Calculated properties

compound; space group; system; functional; remark; result
fragmentation of Ru(0001)-bound SiHOC(CF₃)(CHC(CF₃)(O)) into SiH and hexafluoroacetylacetonate (hfac) adsorbates; -; hfac: hexafluoroacetylacetonate; r2SCAN+rVV10//rev-vdW-DF2; the same calculation in rev-vdW-DF2 missed its lab check; barrier height from the adsorbed reactant to the transition state 0.37 eV
O vacancy in amorphous In–Ga–Zn–O with a cation ratio In:Ga:Zn of 3:1:1; -; 168-atom supercell, sample 1; r2SCAN meta-GGA; "a learned potential made the glass; not checked against measurements; the RPA puts such levels lower in energy"; CTL (+2/0) depth from the CBM, most stable site at each charge -0.65 eV
the aqueous cleavage of the Ge-F bond of [GeF5-F]²⁻ by water; -; 3 further explicit waters, in pure water, dissociative path; PBE0-D3(BJ)/SMD//B3LYP-D4; "this method missed its lab check; in ωB97M-V/SMD it lies below a neighboring minimum, so is no barrier from that side; continuum solvation is poor at so high a charge"; Gibbs free energy of TS2 (Ge–O bond formation) relative to the separated reactants at 25 °C 77.2 kJ/mol
formation of surface-bound EtCp and one O adatom from the adsorbed ring species cyclo[C(CH₂CH₃)(O)CHCHCHCH] on Ir(111); -; -; r2SCAN+rVV10//rev-vdW-DF2; not checked against measurements; reaction energy E_rxn, non-interacting separate adsorbates -0.52 eV
polar orthorhombic (Pca21) Hf0.5Zr0.5O2 with Y on 12.5% of the cation sites, Ti on 6.25% of the cation sites and compensating vacancies on 3.12% of the O sites; -; stress-free, one quasi-random Hf13Zr13Y4Ti2O62 cell; r2SCAN+rVV10; -; "average low-frequency dielectric constant at constant strain 24.7; long-axis (a) static dielectric constant, strain-clamped 21.3; static relative permittivity ε_r along the b axis at constant strain 25.2; clamped static relative permittivity along the polar axis c 27.5"
α-cristobalite SiO2(101) with 4.9 single silanols per nm²; -; "C atom (in a molecule with no bond to the surface; bonded to 3 C and Hf; one of 2 alike) of intact adsorbed Hf(MeCp)2Me(OMe), coverage 0.61 per nm²"; PBEsol ΔSCF on r2SCAN+rVV10 geometries; not checked against measurements; core-level C 1s binding-energy shift (relative to C bonded to 3 C and Hf in gaseous Hf(MeCp)2Me(OMe)) 0.08 eV
aqueous [Mn(C₂H₇NO)(H₂O)₄]²⁺ ion; -; "octahedral, sextet, ligand bound by 1 alcohol OH and 1 amine N, protonated at coordinated alcohol O; ligand, in any protonation state: ethanolamine"; ωB97M-V/SMD//B3LYP-D4 with 12 explicit outer waters; a structure keeps a stray imaginary mode; summed IAO partial charge of the outer waters 0.43 e
monoclinic HfO₂; P2₁/c; N replacing O, charge +2, spin 1/2, on the O site with 3 Hf at a mean 2.08 Å, about C1 symmetry, nucleus: Hf with 7 O at 2.05 to 2.27 Å, 3.1 Å from the atom with the most spin; DD-PBE0 on HSE06 geometries; the isotropic part lacks core polarization; "A_iso(¹⁷⁷Hf) 17.3 MHz; ¹⁷⁷Hf anisotropic hyperfine parameter b (A∥ = a + 2b) 1.59 MHz"
m-HfO₂ (space group P21/c) with substitutional La at 6.25% and Sc at 6.25% of cation sites plus charge-compensating vacancies at 3.12% of O sites; -; zero pressure, one Hf₂₈La₂Sc₂O₆₂ SQS; HSE06 hybrid DFT; not checked against measurements; "short lattice constant of the pseudocubic cell 5.167 Å; intermediate axis length of the pseudocubic unit cell 5.198 Å; longest pseudocubic lattice constant 5.306 Å"
substitutional Ir on the W site in amorphous W₂N; -; averaged over the different sites; r2SCAN meta-GGA; "not checked against measurements; a learned potential made the glass; some hops differ from the host atom's; some hops end in hardly any well; sites were chosen for an easy hop of the host's atom"; ΔE_a vs W self-diffusion, vacancy hop (barrier difference − binding) -0.01 eV
aqueous NH3OH⁺; -; "singlet, protonated at O on N and amine N; ligand, in any protonation state: hydroxylamine"; ωB97M-V/SMD//B3LYP-D4 with no outer waters; -; "HOMO energy -12.631 eV; lowest unoccupied molecular orbital (LUMO) energy (state may be diffuse) 1.065 eV; Gibbs energy of solvation in a continuum solvent -352.3 kJ/mol; electric dipole moment with respect to the center of mass 4.61 D"
gas-phase reaction SiH3(NiPr2) + HF → SiH2F(NiPr2) + H2; -; -; CCSD(T)//PBE0-D3(BJ); -; ΔH_rxn at 298 K -146.0 kJ/mol